Compound, Case, Theory, Remark, Result
aluminum-doped wurtzite Zn0.67Mg0.33O (8.33% of the cation sites) with 4.17% compensating cation vacancies, "0 GPa, one Zn26Mg16Al4O48 quasirandom supercell, lowest of the unconstrained ferroelectric switching paths found, 48 formula units", HSE06 on r2SCAN+rVV10 geometries, not checked against measurements, switching barrier 18.7 meV per formula unit
AlAs, "missing arsenic atom (VAs), net magnetization 1 μB (q = +2), 0 μB (q = +1)", DD-r2SCAN, one charge is never the lowest (negative U); such values missed their lab check, emission width at 0 K (electron capture at charge +2) 0.23 eV